Computed values

compound & symmetry & case & functional & remark & result & lab value \\
\hline
YPd4Zn8 & C2/m, monoclinic & neutral zinc-site vacancy (VZn) (site 1 of 4), 26 atoms/cell & r2SCAN & - & mean outward displacement of first-shell atoms from the defect site -0.018 Å; largest displacement of a host atom 0.493 Å & - \\
CaMgCu & Pbcm, orthorhombic & - & PBEsol & without LO-TO splitting & top zone-centre optical mode 294 1/cm & - \\
1T-platinum disulfide & - & - & GAM & - & computed largest gap near EF 0.688 eV; computed electronic gap between occupied and empty levels 0.688 eV & band gap 0.95 eV (layer-type structure) \\
In2Ga2Se3Te & P3m1 & neutral Te vacancy (site 1 of 2), 48-atom cell, from the pure elements & r2SCAN+D3(BJ) & - & defect formation energy 2.6 eV & - \\
Mg2ScPd3 & P4/mmm, tetragonal & neutral palladium-site vacancy (VPd) (next to 8 Mg and 6 Pd), 48 atoms/cell & PBEsol & - & electronic density of states near the Fermi level (within about 0.4 eV) 0.432 states/eV per atom & - \\
MoCoNi & P3m1 & (11-20) surface, 3.9 Å film & rev-vdW-DF2+SOC & - & net magnetization 0.4 μB per atom & - \\
SnGe11 & P31m & neutral Ge vacancy (site 5 of 5), 36-atom cell, Ge-rich & MACE-MPA-0 (machine-learned potential) & - & defect formation energy 2.0 eV & - \\
Ba2Ru3O10 & C2/m, monoclinic & - & GAM & - & electronic density of states near the Fermi level (within about 0.4 eV) 0.642 states/eV per atom & - \\
VNbO4 & C2/c, monoclinic & substitutional lead impurity at the vanadium site (Pb_V), substitution level 1/4 & HSE06 & - & computed electronic gap between occupied and empty levels 0.000 eV; total magnetic moment per cell 5 Bohr magnetons; maximum spin magnetic moment on a single atom 1.861 Bohr magnetons & - \\
scheelite-type erbium orthovanadate & - & - & PBEsol & - & cell length a 4.993 Å; lattice parameter c 11.02 Å; density 6.823 g/cm³; mean nearest-neighbour (NN) spacing 1.825 Å; minimum interatomic distance 1.724 Å & a = 5.003, c = 11.143 Å (scheelite, high-pressure form) \\
HgZn4S3Te2 (0 1 0) & Cm, monoclinic & 4.1 Å thick film & HISS & - & ionization energy 6.5 eV & - \\
LuWO4 & P2/c, monoclinic & - & rMS-RPBEl & - & electronic density of states near the Fermi level (within about 0.4 eV) 0.413 states/eV per atom & - \\
gallium vanadate (0 0 1) & C2/m, monoclinic & 6.2 Å thick film & HSE06 & - & ionization energy 7.9 eV & - \\
calcium tungstate (0 1 0) & P2/c, monoclinic & 5.8 Å thick film & MGGAC & - & ionization energy 8.1 eV & - \\
CaScSe2 & P4/mmm, tetragonal & - & SCAN+rVV10 & - & electronic density of states near the Fermi level (within about 0.4 eV) 0.441 states/eV per atom & - \\
Y6GaTe5 (0 1 0) & C2/m, monoclinic & 12.8 Å thick film & r2SCAN & - & E_vac − EF 2.9 eV & - \\
Co3Sn7 & Im-3m, cubic & neutral tin-site vacancy (VSn) (7-fold site), cobalt-rich, 40 atoms/cell & LDA & doubtful: it includes the strain energy of another functional's geometry & defect formation energy 0.4 eV & - \\
RhPt (1 0 0) & P4/nmm, tetragonal & 10.9 Å thick film & HSE06 & - & electronic density of states near the Fermi level (within about 0.2 eV) 0.963 states/eV per atom & - \\
V2Cr3 & I4/mmm, tetragonal & substitutional zirconium impurity at the vanadium site (Zr_V), substitution level 1/10 & r2SCAN & - & electronic density of states near the Fermi level (within about 0.4 eV) 0.843 states/eV per atom & - \\
scandium(III) telluride & P-1, triclinic & neutral scandium-site vacancy (VSc) (site 1 of 2), tellurium-rich, 30 atoms/cell & PET-OMat-S (machine-learned potential) & - & defect formation energy 0.9 eV & - \\
Sr3FeN3 & P63/m, hexagonal & substitutional bismuth impurity at the strontium site (BiSr), substitution level 1/12 & PBEsol+DMFT & - & max. long-lived d moment (PM state) 2.114 Bohr magnetons; largest instantaneous d-shell magnetic moment 2.506 Bohr magnetons & - \\
CaZnSi & P63/mmc, hexagonal & neutral zinc-on-calcium antisite defect (ZnCa), 24 atoms per supercell, pure elements as reference & PBEsol & - & defect formation energy 2.7 eV & - \\
Cu11Sb3 & Pm, monoclinic & substitutional cobalt impurity at the copper site (CoCu) (site 6 of 6), substitution level 1/22 & PBEsol & - & substitution energy 0.5 eV & - \\
LaTaN2O (0 1 0) & Pbcm, orthorhombic & 5.6 Å thick film & HSE06 & - & surface energy 1.3 J/m² & - \\